Within r²SCAN+D3(BJ)-ATM+SOC, Cs$_5$HF$_4$ (space group I4/m, no. 87) (remark: doubtful) is found to have a harmonic average of the effective mass of holes over crystal directions of 1.831 m0.